r2SCAN run on ScTi2C2N (I4/mmm) finished: heat of formation = -1.31 eV atom⁻¹
r²SCAN+U run on SrCuMn2O5 (P21/c) finished: heat of formation = -2.04 eV atom⁻¹